DFT results

[RPBE] single cobalt adatom at the B-type step edge, with its triangular microfacet, on copper (111): energy at the step's foot relative to the terrace = -0.632 eV